Calculated properties

C2H4Cl2 [Pnma] by r2SCAN+rVV10 => C–H nearest-neighbor distance 1.09 Å, C–Cl nearest-neighbor distance 1.80 Å
Mn4Rh2As3 [Amm2] by r2SCAN meta-GGA => second-order elastic constant C11 158 GPa, second-order elastic constant C12 86.9 GPa, second-order elastic constant C13 67.0 GPa, second-order elastic constant C22 216 GPa, second-order elastic constant C23 85.8 GPa, second-order elastic constant C33 172 GPa
aluminium fluoride [Im-3] by r2SCAN shifted to the HSE06 gap => lowest photon energy with direct absorption coefficient α_dir ≥ 10 μm⁻¹ 11.31 eV, linear absorption coefficient (direct transitions, 589 nm) 0.00 per μm, theoretical maximum power conversion efficiency of a 0.5 μm thick solar cell from direct absorption 0.0 %
RbBeTiS3 [Cmcm] by r2SCAN meta-GGA => ΔH_f -1.5 eV per atom
Li2MnF5 [C2/c] by r2SCAN+U => V_zz at the Li nucleus -0.058 ×10²¹ V/m², quadrupole asymmetry parameter for lithium 0.78, magnitude of C_Q(Li) 0.056 MHz, highest Li NQR frequency 0.031 MHz, V_zz at the Mn nucleus -5.80 ×10²¹ V/m², quadrupole asymmetry parameter for manganese 0.21
InAl2Sb3 [Cc] by r2SCAN+rVV10 => ΔH_f -0.2 eV per atom
Ca5FeO6 [C2/m] by r2SCAN+U => hole eff. mass (b direction) 12 mₑ, hole effective mass along [100] 41 mₑ
Pd3RhO6 [Cmmm] by r2SCAN meta-GGA => 4d-projected local density of states at the Fermi level per eV per palladium atom 0.28, 4d-projected local density of states at the Fermi level per eV per rhodium atom 0.87, 2p-projected local density of states at the Fermi level per eV per oxygen atom 0.15
C13H10N2O3 [P-1] by r2SCAN+SOC => hole-band spin splitting 0.00 meV, coefficient α of the SOC-induced valence-band spin splitting 0.00 eV Å, conduction-band spin splitting 0.00 meV, spin-splitting coefficient α for conduction electrons 0.00 eV Å
SrYRh2 [P4/mmm] by r2SCAN meta-GGA => absorption cross section per unit volume of a small sphere in water from 400 to 700 nm 25 μm²/μm³, absorption cross section per unit volume of a small sphere in water from 700 to 1350 nm 7.4 μm²/μm³
VRh2Pd [P4/mmm] by r2SCAN meta-GGA => occupation n_3d per V atom 3.7, normalized first moment of the occupied V 3d projected density of states about E_F -2.38 eV, occupation n_4d per Rh atom 8.2, normalized first moment of the occupied Rh 4d projected density of states about E_F -3.00 eV, occupation n_4d per Pd atom 9.1, normalized first moment of the occupied Pd 4d projected density of states about E_F -3.95 eV
Ca8ZnGa2 [C2/m] by r2SCAN meta-GGA => second-order elastic constant C44 27.4 GPa, second-order elastic constant C55 11.2 GPa, second-order elastic constant C66 25.5 GPa, second-order elastic constant C15 -4.8 GPa, second-order elastic constant C25 0.4 GPa, second-order elastic constant C35 -0.6 GPa
Li3MnAmN3 [R-3] by r2SCAN meta-GGA => Mn–N nearest-neighbor distance 1.80 Å, Li–N nearest-neighbor distance 2.00 Å, Am–N nearest-neighbor distance 2.42 Å
Ba5CaMg6 [Immm] by r2SCAN meta-GGA (remark: metallic, and in good metals electrons carry most of the heat) => ratio of bulk modulus to shear modulus 1.72, longitudinal elastic wave velocity (v_l) 3.22 km s⁻¹, shear wave velocity 1.84 km s⁻¹, average elastic wave velocity v_m 2.05 km s⁻¹, θ_Debye 178 K, κ_L,min 0.33 W/m-K
Y2MgVO6 [C2/m] by r2SCAN+U => hole eff. mass (b direction) 8.2 mₑ, hole mass 15° off the ab-plane normal 26 mₑ
BiTi4N2S [P-6m2] by r2SCAN meta-GGA => ε_2 at 0.5 eV excluding the intraband (Drude) term 30, ε_2 at 0.75 eV excluding the intraband (Drude) term 47, ε_2 at 1 eV excluding the intraband (Drude) term 47, ε_2 at 1.25 eV excluding the intraband (Drude) term 37, ε_2 at 1.5 eV excluding the intraband (Drude) term 25, ε_2 at 2 eV excluding the intraband (Drude) term 18
Sr4InSnN2 [Amm2], tin-119 Mössbauer spectra by r2SCAN+rVV10 => Sn Mössbauer isomer shift with respect to CaSnO3 or SnO2 2.24 mm/s, QS(Sn) -1.44 mm/s, V_zz at the Sn nucleus 17.2 ×10²¹ V/m², quadrupole asymmetry parameter for tin 0.17
CaB2C2 [I4/mcm] by r2SCAN shifted to the HSE06 gap => zero-frequency electronic refractive index 3.18, high-frequency dielectric constant 10.1, real part of the complex refractive index at 589 nm 6.42, Δn (long-wavelength limit) 0.689, Δn(589 nm) 2.365, lowest photon energy with direct absorption coefficient α_dir ≥ 1 μm⁻¹ 1.95 eV
VNi14In [P4/mmm] by r2SCAN meta-GGA => atomic volume 11 Å^3/atom
Ba5SiAt4 [I4/m] by r2SCAN+rVV10 => bare conduction-electron plasma energy E_p 2.69 eV, lowest of the three principal unscreened plasma energies 2.55 eV, lowest plasmon excitation energy 9.92 eV, opaque-surface solar absorptance α_sol 71 %, visible light transmittance of a 10 nm film 67 %, width of the hyperbolic region 0.00 eV
K2MnIn2O6 [C2/m] by r2SCAN+U => hole eff. mass (b direction) 1.7 mₑ, m_h* (20° from a*) 8.5 mₑ, hole eff. mass (13° from [10−1]) 17 mₑ
FrAuS [Cmcm] by r2SCAN+rVV10 => electron density-of-states effective mass 0.78 mₑ, conduction-band effective DOS at 300 K 1.7e+19 per cm³, energy difference between the first and second conduction bands 0.21 eV, hole effective mass 1.1 mₑ, effective hole mass for density of states calculations 1.4 mₑ, hole effective density of states (Nv) at 300 K 4.2e+19 per cm³
MgZr4SnC2 [P-6m2] by r2SCAN meta-GGA => D(E_F) 0.44 per eV per atom
Pd6Ge2Si [P-62m] by r2SCAN meta-GGA => product of resistivity and electron mean free path along the least favourable axis 19.8 ×10⁻¹⁶ Ω m²